DFT results

| Compound | System | Method | Remark | Electron barrier change due to interface doping, Φ_Bn(doped) − Φ_Bn(clean) [eV] |
|---|---|---|---|---|
| interstitial Cl at the C49-TiSi2(010)/Si(001) interface | 0.84 x 10^14 cm^-2 | r2SCAN | another sort of site lies lower; an idealized interface; this method failed its lab check | 0.14 |
| interfacial Si occupying the Ga site at the Pd(001)/GaAs(001) contact | 1.56 x 10^14 cm^-2 | r2SCAN | a lone dopant may differ; an idealized interface; this method failed its lab check on Si and Ge | -0.09 |
| hydrogen on an interstitial interface site of a NiSi(100) film on Si(111) | 0.65 x 10^14 cm^-2 | r2SCAN | an idealized interface; this method failed its lab check | 0.00 |
| Sn in place of Si at the interface of TiSi(010) on Si(110) | 1.59×10¹⁴ per cm² | r2SCAN | an idealized interface; this method failed its lab check | 0.06 |
| interstitial Cl at the TiN(001)/Si(001) interface | 0.67 x 10^14 cm^-2 | r2SCAN | the Fermi level reaches a band edge; an idealized interface; this method failed its lab check | 0.13 |
| O as an interstitial at the interface of NiGe(101) on Ge(111) | 1.79×10¹⁴ per cm² | r2SCAN | another sort of site lies lower; the Fermi level reaches a band edge; an idealized interface; this method failed its lab check | 0.07 |
| F as an interstitial at the interface of Ti3SiC2(0001) on 4H-SiC(0001) | 0.76×10¹⁴ per cm² | r2SCAN | an idealized interface; this method failed its lab check on Si and Ge | -0.12 |
| Ge in place of Si at the interface of CoSi2(111) on Si(111), type A | 0.65×10¹⁴ per cm² | r2SCAN | an idealized interface; this method failed its lab check | 0.00 |
| interfacial arsenic impurity on silicon lattice sites, epitaxial NiSi2(111) on Si(111), type A | 1.95 x 10^14 cm^-2 | r2SCAN | the Fermi level reaches a band edge; an idealized interface; this method failed its lab check | -0.50 |
| Sb impurity on the Ge site at the Al(001)/Ge(001) interface | 1.55 x 10^14 cm^-2 | r2SCAN | an idealized interface; this method failed its lab check | -0.02 |
| WSi2(110)/Si(111) interface with Al substituted for Si | 1.95 x 10^14 cm^-2 | r2SCAN | an idealized interface; this method failed its lab check | 0.15 |
| As in place of Si at the interface of C54-TiSi2(311) on Si(111) | 0.43×10¹⁴ per cm² | r2SCAN | an idealized interface; this method failed its lab check | 0.00 |
| lanthanum substitution for cobalt at the seven-fold CoSi2(001)/Si(001) interface | 1.69 x 10^14 cm^-2 | r2SCAN | another sort of site lies lower; an idealized interface; this method failed its lab check | -0.42 |
| F as an interstitial at the interface of Ti(0001) on 4H-SiC(0001) | 3.05×10¹⁴ per cm² | r2SCAN | a lone dopant may differ; an idealized interface; this method failed its lab check on Si and Ge | 0.01 |
| molybdenum substitution for cobalt at the seven-fold CoSi2(001)/Si(001) interface | 1.69 x 10^14 cm^-2 | HSE06 | another sort of site lies lower; a lone dopant may differ; an idealized interface; the same calculation in r2SCAN failed its lab check | -0.11 |
| C_Si at the C54-TiSi2(010)/Si(001) interface | 1.35 x 10^14 cm^-2 | HSE06 | another sort of site lies lower; an idealized interface; the same calculation in r2SCAN failed its lab check | 0.08 |
| ZrSi2(010)/Si(001) interface with In substituted for Si | 0.42 x 10^14 cm^-2 | r2SCAN | an idealized interface; this method failed its lab check | 0.02 |
| Al_Si at the C54-TiSi2(111)/Si(001) interface | 0.56 x 10^14 cm^-2 | r2SCAN | an idealized interface; this method failed its lab check | 0.02 |
| interstitial Cu at the C49-TiSi2(021)/Si(110) interface | 1.19 x 10^14 cm^-2 | HSE06 | another sort of site lies lower; an idealized interface; the same calculation in r2SCAN failed its lab check | -0.12 |
| IrSi(001)/Si(111) interface with As substituted for Si | 1.3 x 10^14 cm^-2 | r2SCAN | an idealized interface; this method failed its lab check | -0.49 |
| substitutional C on the Si site at the CoSi2(001)/Si(001) interface with half an atomic plane of Co | 0.84 x 10^14 cm^-2 | r2SCAN | another sort of site lies lower; an idealized interface; this method failed its lab check | -0.02 |
| interstitial H at the NiGe(001)/Ge(001) interface | 1.03 x 10^14 cm^-2 | HSE06 | the Fermi level reaches a band edge; a coarse k-mesh; an idealized interface; the same calculation in r2SCAN failed its lab check | -0.01 |
| Sn in place of Si at the interface of Ti5Si3(0001) on Si(111) | 1.95×10¹⁴ per cm² | r2SCAN | another sort of site lies lower; a lone dopant may differ; an idealized interface; this method failed its lab check | -0.11 |
| S in place of Si at the interface of CoSi2(001) on Si(001), sevenfold | 0.84×10¹⁴ per cm² | r2SCAN | another sort of site lies lower; an idealized interface; this method failed its lab check | -0.09 |